Calculated properties

[DFT (r2SCAN)] SrAgP (space group P63/mmc): vibrational free energy (50 K) = 26 meV/atom, vibrational free energy (100 K) = 21 meV/atom, vibrational free energy (200 K) = -3 meV/atom, vibrational free energy (298 K) = -37 meV/atom, vibrational free energy (600 K) = -186 meV/atom, vibrational free energy (1000 K) = -443 meV/atom
[r2SCAN+U] MgFe(CO3)2 (space group P-1, no. 2): vibrational free energy (50 K) = 108 meV/atom, vibrational free energy (100 K) = 107 meV/atom, vibrational free energy (200 K) = 101 meV/atom, vibrational free energy (298 K) = 89 meV/atom, vibrational free energy (600 K) = 23 meV/atom, vibrational free energy (1000 K) = -112 meV/atom
[r2SCAN+rVV10] Sr3Sb2O (space group Cmcm, no. 63): vibrational free energy (50 K) = 26 meV/atom, vibrational free energy (100 K) = 19 meV/atom, vibrational free energy (200 K) = -7 meV/atom, vibrational free energy (298 K) = -43 meV/atom, vibrational free energy (600 K) = -199 meV/atom, vibrational free energy (1000 K) = -466 meV/atom
[r2SCAN+rVV10] Rb2YBiSe4 (space group P2/m): vibrational free energy (50 K) = 19 meV/atom, vibrational free energy (100 K) = 12 meV/atom, vibrational free energy (200 K) = -16 meV/atom, vibrational free energy (298 K) = -56 meV/atom, vibrational free energy (600 K) = -222 meV/atom, vibrational free energy (1000 K) = -502 meV/atom
[r2SCAN+U] BiCoSeO6 (space group P-31c): vibrational free energy (50 K) = 74 meV/atom, vibrational free energy (100 K) = 73 meV/atom, vibrational free energy (200 K) = 64 meV/atom, vibrational free energy (298 K) = 50 meV/atom, vibrational free energy (600 K) = -30 meV/atom, vibrational free energy (1000 K) = -190 meV/atom
[DFT (r2SCAN)] Y3MnAu5 (space group R-3, no. 148): vibrational free energy (50 K) = 17 meV/atom, vibrational free energy (100 K) = 9 meV/atom, vibrational free energy (200 K) = -22 meV/atom, vibrational free energy (298 K) = -65 meV/atom, vibrational free energy (600 K) = -241 meV/atom, vibrational free energy (1000 K) = -534 meV/atom
[r2SCAN+rVV10] Pd2CrO6 (space group P-1): vibrational free energy (50 K) = 75 meV/atom, vibrational free energy (100 K) = 73 meV/atom, vibrational free energy (200 K) = 67 meV/atom, vibrational free energy (298 K) = 53 meV/atom, vibrational free energy (600 K) = -21 meV/atom, vibrational free energy (1000 K) = -175 meV/atom
[DFT (r2SCAN)] AuGeP (space group C2, no. 5): vibrational free energy (50 K) = 39 meV/atom, vibrational free energy (100 K) = 35 meV/atom, vibrational free energy (200 K) = 18 meV/atom, vibrational free energy (298 K) = -9 meV/atom, vibrational free energy (600 K) = -134 meV/atom, vibrational free energy (1000 K) = -357 meV/atom
[DFT (r2SCAN)] AgGa(SeO4)2 (space group C2/m, no. 12): vibrational free energy (50 K) = 71 meV/atom, vibrational free energy (100 K) = 68 meV/atom, vibrational free energy (200 K) = 56 meV/atom, vibrational free energy (298 K) = 37 meV/atom, vibrational free energy (600 K) = -57 meV/atom, vibrational free energy (1000 K) = -236 meV/atom
[DFT (r2SCAN)] La3PtO7 (space group Cmcm): vibrational free energy (50 K) = 53 meV/atom, vibrational free energy (100 K) = 51 meV/atom, vibrational free energy (200 K) = 38 meV/atom, vibrational free energy (298 K) = 17 meV/atom, vibrational free energy (600 K) = -87 meV/atom, vibrational free energy (1000 K) = -280 meV/atom
[DFT (r2SCAN)] Mg2RuH4 (space group Cmcm): vibrational free energy (50 K) = 131 meV/atom, vibrational free energy (100 K) = 130 meV/atom, vibrational free energy (200 K) = 124 meV/atom, vibrational free energy (298 K) = 113 meV/atom, vibrational free energy (600 K) = 52 meV/atom, vibrational free energy (1000 K) = -75 meV/atom
[DFT (r2SCAN)] Sr2Cu(HSeO3)2(SeO3)2 (space group P-1): vibrational free energy (50 K) = 87 meV/atom, vibrational free energy (100 K) = 85 meV/atom, vibrational free energy (200 K) = 73 meV/atom, vibrational free energy (298 K) = 54 meV/atom, vibrational free energy (600 K) = -38 meV/atom, vibrational free energy (1000 K) = -213 meV/atom
[r2SCAN+rVV10] zinc hexafluoroantimonate (space group P-1, no. 2): vibrational free energy (50 K) = 57 meV/atom, vibrational free energy (100 K) = 54 meV/atom, vibrational free energy (200 K) = 42 meV/atom, vibrational free energy (298 K) = 21 meV/atom, vibrational free energy (600 K) = -81 meV/atom, vibrational free energy (1000 K) = -273 meV/atom
[r2SCAN+U] Gd2W2O7 (space group I41/a, no. 88): vibrational free energy (50 K) = 60 meV/atom, vibrational free energy (100 K) = 58 meV/atom, vibrational free energy (200 K) = 47 meV/atom, vibrational free energy (298 K) = 28 meV/atom, vibrational free energy (600 K) = -67 meV/atom, vibrational free energy (1000 K) = -249 meV/atom
[DFT (r2SCAN)] Ba4ZrO6 (space group R-3c, no. 167): vibrational free energy (50 K) = 42 meV/atom, vibrational free energy (100 K) = 38 meV/atom, vibrational free energy (200 K) = 22 meV/atom, vibrational free energy (298 K) = -4 meV/atom, vibrational free energy (600 K) = -125 meV/atom, vibrational free energy (1000 K) = -343 meV/atom
[r2SCAN+U] cubic quadruple perovskite CaMn7O12: vibrational free energy (50 K) = 64 meV/atom, vibrational free energy (100 K) = 62 meV/atom, vibrational free energy (200 K) = 55 meV/atom, vibrational free energy (298 K) = 39 meV/atom, vibrational free energy (600 K) = -45 meV/atom, vibrational free energy (1000 K) = -213 meV/atom
[r2SCAN+rVV10] PtN2Se2 (space group C2/m, no. 12): vibrational free energy (50 K) = 52 meV/atom, vibrational free energy (100 K) = 47 meV/atom, vibrational free energy (200 K) = 24 meV/atom, vibrational free energy (298 K) = -9 meV/atom, vibrational free energy (600 K) = -153 meV/atom, vibrational free energy (1000 K) = -399 meV/atom
[DFT (r2SCAN)] Y3AlO6 (space group R-3): vibrational free energy (50 K) = 66 meV/atom, vibrational free energy (100 K) = 65 meV/atom, vibrational free energy (200 K) = 57 meV/atom, vibrational free energy (298 K) = 43 meV/atom, vibrational free energy (600 K) = -38 meV/atom, vibrational free energy (1000 K) = -202 meV/atom
[DFT (r2SCAN)] jeremejevite Al6(BO3)5F3: vibrational free energy (50 K) = 110 meV/atom, vibrational free energy (100 K) = 110 meV/atom, vibrational free energy (200 K) = 106 meV/atom, vibrational free energy (298 K) = 98 meV/atom, vibrational free energy (600 K) = 46 meV/atom, vibrational free energy (1000 K) = -72 meV/atom
[DFT (r2SCAN)] Heusler Ru2HfSn (space group Fm-3m): vibrational free energy (50 K) = 31 meV/atom, vibrational free energy (100 K) = 28 meV/atom, vibrational free energy (200 K) = 11 meV/atom, vibrational free energy (298 K) = -17 meV/atom, vibrational free energy (600 K) = -147 meV/atom, vibrational free energy (1000 K) = -378 meV/atom
[DFT (r2SCAN)] CuV2O6 (space group C2/c): vibrational free energy (50 K) = 73 meV/atom, vibrational free energy (100 K) = 71 meV/atom, vibrational free energy (200 K) = 61 meV/atom, vibrational free energy (298 K) = 44 meV/atom, vibrational free energy (600 K) = -44 meV/atom, vibrational free energy (1000 K) = -214 meV/atom
[DFT (r2SCAN)] Sr2PdH4 (space group Pnma, no. 62): vibrational free energy (50 K) = 92 meV/atom, vibrational free energy (100 K) = 89 meV/atom, vibrational free energy (200 K) = 77 meV/atom, vibrational free energy (298 K) = 57 meV/atom, vibrational free energy (600 K) = -33 meV/atom, vibrational free energy (1000 K) = -204 meV/atom
[r2SCAN+U] SrMoSbO6 (space group P-31c, no. 163): vibrational free energy (50 K) = 66 meV/atom, vibrational free energy (100 K) = 64 meV/atom, vibrational free energy (200 K) = 54 meV/atom, vibrational free energy (298 K) = 36 meV/atom, vibrational free energy (600 K) = -54 meV/atom, vibrational free energy (1000 K) = -229 meV/atom
[r2SCAN+U] MgFe2O5 (space group Cmcm, no. 63): vibrational free energy (50 K) = 69 meV/atom, vibrational free energy (100 K) = 68 meV/atom, vibrational free energy (200 K) = 61 meV/atom, vibrational free energy (298 K) = 48 meV/atom, vibrational free energy (600 K) = -30 meV/atom, vibrational free energy (1000 K) = -189 meV/atom